{"formula": "BSe", "sg": "P-3m1", "xc": "LDA+SOC", "effective mass of electrons [m0]": 0.35}
{"formula": "PbBi2S4", "sg": "R-3m", "xc": "rVV10", "effective mass of electrons [m0]": 0.21}
{"formula": "ScSbSeTe2", "sg": "C2/m", "xc": "r2SCAN+D3(BJ)+SOC", "effective mass of electrons [m0]": 0.56}
{"formula": "In4AlP2As3", "sg": "Cm", "xc": "HISS", "effective mass of electrons [m0]": 0.08}
{"formula": "Li4SO3H4", "sg": "Pm", "xc": "DFT (PBEsol)", "effective mass of electrons [m0]": 0.51}
{"formula": "MgPbP2", "sg": "I-42d", "xc": "r2SCAN+D3(BJ)", "effective mass of electrons [m0]": 0.11}
{"formula": "RaAg2SnSe4", "sg": "I222", "xc": "HISS", "effective mass of electrons [m0]": 0.25}
{"formula": "LiZnCl3", "sg": "Cmc21", "case": "isolated sheet, 2 layers", "xc": "r2SCAN+D3(BJ)", "effective mass of electrons [m0]": 0.46}